Calculated properties

[r2SCAN on HSE06 geometries] m-ZrO2, tantalum on the zirconium site complexed with calcium on the zirconium site, charge -2, spin 1/2, about C1 symmetry, nucleus: Zr with 7 O at 2.07 to 2.27 Å, 3.46 Å from the atom with the most spin (remark: not checked against measurements): ⁹¹Zr nuclear quadrupole coupling constant (NQCC) = -19.9 MHz
[r2SCAN on r2SCAN+rVV10 geometries] Ru(0001) with 1 ML of H in fcc sites, N atom (in a molecule with no bond to the surface; bonded to 2 C and Si; one of 2 alike) of intact adsorbed SiMe2(NMe2)2, coverage 0.99 per nm² (remark: at best metastable, as a reacted form is lower): ground-state Bader charge of N = -1.48 e
[rev-vdW-DF2] α-cristobalite SiO2(101) surface with 4.9 single silanol groups per nm², band of the O-H stretch of hydrogen-bonded OH bonded to Si (the lower in wavenumber of 2 such; one mode per cell) at the reacting site before the step Zr-O-H* + HfCl4 → Zr-O-HfCl3* + HCl (earlier: ZrCl4 binds at O-H and loses Cl as HCl, then H2O replaces the grafted group's Cl with OH, releasing HCl (three times)), 1.6 nm² cell (remark: such values missed their lab check in r2SCAN+rVV10): harmonic frequency = 3196 1/cm
[ωB97M-V/SMD//B3LYP-D4] aqueous cleavage of the Si-N bond of Si(OPO(OH)2)(OH)2-NHSiH3 (a cluster model of nitride in phosphoric acid) by HF with H3PO4, 3 further explicit waters, etchant at 1 mol/L, its parts already together, associative path (remark: this method missed its lab check): Eel(reactant complex) − Eel(separated reactants) = -68.6 kJ/mol, electronic energy of TS1 (Si–O bond formation) relative to the isolated reactants = -44.5 kJ/mol, relative electronic energy of the first intermediate (adduct, separated reactants = 0) = -89.1 kJ/mol, TS2 electronic energy relative to separated reactants (Si-F bond forming, H transfer) = -61.0 kJ/mol, ΔEel(separated reactants → adduct IM2) = -126.5 kJ/mol, electronic energy ΔE of the third TS (rupture of the Si–O bond) measured from the isolated reactants = -74.9 kJ/mol
[harmonic transition-state theory on RPBE//rev-vdW-DF2] Si3H8(ads) → SiH3SiH2(ads) + SiH3(ads) on Si-terminated WSi2(112) (tetragonal phase) precovered with 8.0×10¹⁴ Cl atoms/cm², 1.24 nm² cell (remark: the surface itself rearranges; the layer rearranges into a lower form than its reference; the layer has a lower arrangement that the search missed; counts from the reactant's rearranged layer; the top may be too high, as its layer is in a higher form than the reactant's; may include a further rebuilding of the surface; the reactant is unbound in this method, so this means little): log10 of the rate constant of the forward reaction in s⁻¹ at 200 °C = -26.3, log10 of the rate constant of the forward reaction in s⁻¹ at 300 °C = -19.9, log10 of the rate constant of the forward reaction in s⁻¹ at 400 °C = -15.4
[DFT-r2SCAN] AuAl2 in Fm-3m, #225, free-standing 1.1 nm thick (100) film, 7 atomic layers, both faces Al-terminated (remark: not checked against measurements): excess energy with respect to bulk at 0 K with metallic aluminum as the reference for surplus atoms = 0.335 eV atom⁻¹, excess energy normalised by nominal surface area (T = 0 K, extra atoms referred to aluminum metal) = 1.64 J m⁻²
[PBE0-D3(BJ)/SMD//B3LYP-D4 with no outer waters] aqueous conversion of [VO(HPO4)(H2O)4] (distorted octahedral, doublet, ligand bound by 1 phosphoryl O, protonated at phosphoryl O) to [VO(HPO4)(H2O)3] (octahedral, doublet, ligand bound by 2 phosphoryl O, protonated at phosphoryl O), balanced by liquid water; ligand, in any protonation state: phosphate (remark: not checked against measurements): ΔG⦵ at 25 °C = -1.1 kJ/mol
[r2SCAN-D4/SMD//B3LYP-D4] the aqueous cleavage of the Si-N bond of SiF3-NHSi(OH)3 (a cluster model of silicon nitride) by water (helped by H3PO4), 3 further explicit waters, etchant at 1 mol/L, a second alternative to the lowest path found, associative path (remark: this method missed its lab check; ωB97M-V's Si-N barriers are far below those from measured etch rates): Gibbs energy of activation at 25 °C taken as the largest increase from the reactants or any preceding minimum = 59.1 kJ/mol
[transition-state theory on rev-vdW-DF2//r2SCAN+rVV10] dimerized Si(100)-(2×1) with one terminal Si-H bond per dimer atom, etch step (*Si)2SiI2 + HI(g) → (*Si)SiI3 + *SiH (HI breaking the Si-Si back bond; once the site has reacted with 1 HI), 1.18 nm² cell (remark: r2SCAN+rVV10 missed its lab check on barriers): log10 reaction rate (s⁻¹ per free site, from gas, 1 Torr, 25 °C) = -12.7, log10 reaction rate (s⁻¹ per free site, from gas, 1 Torr, 250 °C) = -6.0, log10 reaction rate (s⁻¹ per free site, from gas, 1 Torr, 600 °C) = -2.3, log10 of the rate constant in s⁻¹ for reaction from the adsorbed state at 25 °C = -6.7, log10 of the rate constant in s⁻¹ for reaction from the adsorbed state at 250 °C = 1.4
[RPBE//rev-vdW-DF2] the reaction cyclo[C(CH2CH3)(SiCl)CHCHCHCH]* → (EtCp)* + SiCl* on Co/Si-terminated CoSi2(110) (remark: not checked against measurements): ΔrE for separately adsorbed species = -0.55 eV
[DFT-r2SCAN] VC in Fm-3m, #225, in tension along [111], other stresses relaxed (remark: run without spin, though a magnetic state lies lower at the highest stress; past the first instability in r2SCAN): transverse strain along [1-10] at 10% tensile strain = -1.9 %, transverse strain along [1-10] at 12.5% tensile strain = -2.3 %, transverse strain along [1-10] at 15% tensile strain = -2.7 %, transverse strain along [1-10] at 17.5% tensile strain = -3.2 %, transverse strain along [1-10] at 20% tensile strain = -3.7 %, transverse strain along [1-10] at 22.5% tensile strain = -4.3 %
[one-shot HSE06 on r2SCAN+rVV10 orbitals and geometries] a free-standing (0001) film of 4 cation layers cut from hexagonal (P-3m1) La2O3, indexed on a 3.9 × 3.9 × 6.1 Å cell, at -2% biaxial strain, bare (remark: this method missed its lab check; the k-mesh can miss a band edge): ionization energy from the bulk VBM averaged over both surfaces = 6.67 eV
[harmonic transition-state theory on RPBE//rev-vdW-DF2] the reaction AlI3* → AlI2* + I* on Al/Sc-terminated Al3Sc(111) precovered with 2.5 (MeCp) per nm², 2.03 nm² cell (remark: the surface itself rearranges; it may split as it lands; may include a further rebuilding of the surface; may be too fast, as any rise to the separated fragments isn't counted; the reactant is unbound in this method, so this means little): log10 of the rate constant of the forward reaction in s⁻¹ at 200 °C = 11.6, log10 of the rate constant of the forward reaction in s⁻¹ at 300 °C = 11.7, log10 of the rate constant of the forward reaction in s⁻¹ at 400 °C = 11.8
[HSE06 on r2SCAN geometries] Ga2O3 in the amorphous state, Ga atom (bonded to 4 O; 3.53 Å from the defect) at an O vacancy with one H 2.3 Å away (charge -1; as H on metal; the missing O was bonded to 3 Ga; the metals nearest to the vacant site are Ga at 1.0 Å, Ga at 1.7 Å, Ga at 3.0 Å, Ga at 3.5 Å and Ga at 3.6 Å) (remark: such values missed their lab check; a learned potential made the glass; metals trap two of the electrons; includes a lasting rearrangement of the glass): ⁷¹Ga quadrupole coupling C_Q (eQV_zz/h) = 11.9 MHz
[DFT-r2SCAN] monoclinic HfO2 in P2_1/c, #14, hafnium vacancy complexed with tungsten on the hafnium site, net spin 0 μB at charge -2 and 1 μB at charge -3 (remark: the host also self-traps holes; such values missed their lab check): emission linewidth at 0 K for hole capture by the -3 charge state = 0.51 eV
[HISS + one-dimensional multiphonon theory with HSE06 coupling] ordered Hf0.5Zr0.5O2 in Pc, #7, titanium on the hafnium site, net spin 0 μB at charge 0 and 1 μB at charge -1 (remark: such values missed their lab check badly, and real capture can be far faster): electron-capture cross section of the 0 charge state at room temperature, direct multiphonon process = 1.7e-18 cm²
[harmonic transition-state theory on r2SCAN+rVV10//rev-vdW-DF2] reaction Rh(EtCp)(chd)* → Rh(cyclo[C(CHCH3)CHCHCHCH])(chd)* + H* on Rh(100), chd: 1,3-cyclohexadiene (remark: the same calculation in rev-vdW-DF2 missed its lab check on barriers): log10 of the rate constant of the forward reaction in s⁻¹ at 200 °C = 11.4, log10 of the rate constant of the forward reaction in s⁻¹ at 300 °C = 11.6, log10 of the rate constant of the forward reaction in s⁻¹ at 400 °C = 11.8, log10 γ at 300 °C, γ = reaction probability per gas-surface collision = 0.0
[ωB97X-D3(BJ)] the reactant complex of the gas-phase ligand exchange Mo((CH3)3CN)2Cl2 + Al(CH3)3 → Mo((CH3)3CN)2(CH3)Cl + Al(CH3)2Cl, singlet: ΔS(298 K, 1 bar) relative to separated reactants = -216.7 J/(mol K), d(Mo–H) of the additional bond between the reactants = 2.35 angstrom, Mayer bond order (MBO) of the additional Mo–H bond linking the reactants = 0.13, d(N–Al) of the additional bond between the reactants = 1.99 angstrom, Mayer bond order (MBO) of the additional N–Al bond linking the reactants = 0.47, net charge of the first reactant fragment from Hirshfeld population analysis = 0.16 e
[DD-r2SCAN] α-Al2O3, carbon on the oxygen site, net spin 0 μB at charge +6 and 1 μB at charge +5, in a metastable form at charge +6 (remark: it has rearranged away from the named sites; one charge is never the lowest (negative U); the same atoms are lower as another defect; an unsure charge correction; such values missed their lab check): free-to-bound emission linewidth at 0 K (electron capture in charge state +6) = 0.86 eV
[DD-PBE0 on HSE06 geometries] 4H-SiC, gallium on the silicon site complexed with chlorine on the carbon site, 4H polytype, charge +1, spin 1/2, on the hexagonal site of C and the hexagonal site of Si, about Cs symmetry, nucleus: C with 4 Si at 1.83 to 1.91 Å, 1.83 Å from the atom with the most spin: A_iso(¹³C) = 26.7 MHz, ¹³C anisotropic hyperfine parameter b (A∥ = a + 2b) = 1.55 MHz, site spin magnetisation (Voronoi-cell integration) = 0.028 electrons
[rev-vdW-DF2] SiH2CH3(ads) on (Co,Si)-terminated CoSi(100) with CH2CHCH2(ads) already present at 3.4 nm⁻², 1.17 nm² cell (remark: the layer rearranges into a higher form than its reference, and a lower one may exist): shortest Si(adsorbate)–Si(surface) bond length = 2.31 angstrom, minimum bond length from adsorbed-species silicon to surface cobalt = 2.37 angstrom, minimum bond length from adsorbed-species hydrogen to surface cobalt = 1.60 angstrom, r(C–H) within the adsorbate = 1.10 angstrom, r(C–Si) within the adsorbate = 1.88 angstrom, longest intra-adsorbate Si-H bond length = 1.66 angstrom
[r2SCAN+rVV10//rev-vdW-DF2] the reaction Al(C2H5)Cl* → AlCl* + C2H5* on Al-terminated Ni2Al3(10-11) (remark: this method puts whole depositions too far uphill): ΔrE for separately adsorbed species = -0.41 eV
[DFT-HSE06] HfSiO4 in I4_1/amd, #141, oxygen vacancy complexed with yttrium on the hafnium site, charge 0, spin 1/2, about Cs symmetry, nucleus: O with 1 Si at 1.63 Å and 2 Hf at 2.11 to 2.31 Å, 3.29 Å from the atom with the most spin, mean of 2 alike (remark: this charge is never the stable one): isotropic hyperfine parameter a for ¹⁷O = -3.92 MHz, A_dip(¹⁷O) (A∥ = A_iso + 2A_dip) = -1.66 MHz, site spin magnetisation (Voronoi-cell integration) = 0.019 electrons, s-orbital spin population in the atom's PAW sphere = 0.001 electrons, p-projected spin magnetization within the atom's PAW sphere = 0.007 electrons
[rev-vdW-DF2] the reaction CH3CCHNCH3* → CH3NCHCCH2* + H* on Al/Cu-terminated θ-CuAl2(101) (remark: not checked against measurements; the surface itself rearranges): ΔrE for separately adsorbed species = 0.13 eV
[r2SCAN + T-matrix and Boltzmann transport] wurtzite AlN, gold on the aluminum site, neutral, 2 unpaired electrons, 1e20 defects/cm³, averaged over directions (remark: this method missed its lab check; leaves out scattering by the defect's spin or reorientation; rough, as its electronic state depends on the k-points): lattice thermal conductivity at room temperature with defect scattering from the mass difference only = 120 W/m-K, lattice thermal conductivity κL at room temperature including only the force-constant perturbation of the defect = 128 W/m-K
[rev-vdW-DF2//r2SCAN+rVV10] non-crystalline Si3N4 with areal densities of 4.3 fluorine atoms/nm² and 4.3 NH groups/nm², etch step (*N)2(*NH)SiF + HF(g) + HF(g) → (*N)2SiF2···*NH2 + HF(g) (HF adding across the Si-N back bond (to *NH), with a second HF as the proton's relay), at the Si that starts bonded to F at 1.59, N at 1.69, N at 1.80 and N at 1.84 Å, 1.16 nm² cell (remark: not checked against measurements; one patch of a glass that a learned potential made; one site of one small amorphous model; the surface is metastable, as it has a lower form): ΔE_ads of the co-adsorbed reactant pair (negative if favorable) = -1.09 eV
[optB86b-vdW on r2SCAN geometries] NiAl in Pm-3m, #221, vacancy-mediated migration of antimony, starting from Sb on Ni's site and a vacancy of Ni, whose lowest pair has Sb moved to Al's site (remark: the same calculation in r2SCAN missed its lab check; may not be converged with the cell's size; an upper bound): extrinsic diffusion activation energy (fixed vacancy concentration) = 1.72 eV
[TASK] Si vacancy near the SiO2/Si(111) interface, 4.7 Å into the Si from interface 2, at a site bonded to 4 Si (remark: one site in one model; shallow levels aren't counted): charge state of lowest formation energy with EF at the silicon valence band edge = 0.00 e, equilibrium charge state at EF = EC in Si = -1 e
[LC-ωPBE-D3(BJ)/SMD//B3LYP-D4] Si–Si cleavage through H3PO4-assisted water attack on Si(OH)3-SiH3 (a molecular model of silicon) in aqueous solution, 3 further explicit waters, etchant at 1 mol/L, associative path (remark: this method missed its lab check): Gibbs free energy of the intermediate (adduct) relative to the separated reactants at 25 °C = 66.6 kJ/mol
[r2SCAN+rVV10] Si4O5N2 in the amorphous state, reaction Si-O + H2 → Si-H + H-O of one molecule with one Si-O bond, at one 1.65 Å bond picked for a low transition state and for a low product, with the attacked Si bonded to 2 O and 2 N, and the leaving O to 2 Si at an angle of 91° to the bond (remark: a learned potential made the glass): zero-point correction ΔE_ZPE for the intact molecule adjacent to the bond before reaction (vs. isolated molecule and pristine glass) = 0.16 eV, ZPE-corrected minus uncorrected reaction energy (both measured from the free gas and the empty glass) = 0.26 eV
[ωB97X-D3(BJ)] pre-reaction complex of the gas-phase ligand exchange WH2Cl3 + BH3 → WH3Cl2 + BH2Cl, doublet: d(W–B) of the additional bond between the reactants = 2.11 angstrom, Mayer bond order (MBO) of the additional W–B bond linking the reactants = 0.61, d(W–H) of the additional bond between the reactants = 1.93 angstrom, Mayer bond order (MBO) of the additional W–H bond linking the reactants = 0.31, d(H–B) of the additional bond between the reactants = 1.28 angstrom, Mayer bond order (MBO) of the additional H–B bond linking the reactants = 0.64
[LAK on r2SCAN geometries] C-doped GaSb (F-43m, 2.7×10²⁰ cm⁻³, 1.56% of Sb sites substituted), periodic array of neutral dopants, at the undoped r2SCAN+rVV10 lattice, no spin-orbit coupling (remark: not checked against measurements): rigid-band EV − EF of the undoped host at the same hole density = 0.164 eV, DOS at the Fermi level in the rigid-band approximation (undoped host, same hole density) = 2.6e+21 per eV per cm³